DFT results

CoNi<sub>4</sub>Be<sub>8</sub> (No. 12) was studied in r²SCAN, where its net magnetic moment μ equals 0.0 Bohr magnetons per atom.
KMgAlP<sub>2</sub> (No. 156) was studied in HSE, where its net magnetic moment μ equals 0.0 Bohr magnetons per atom.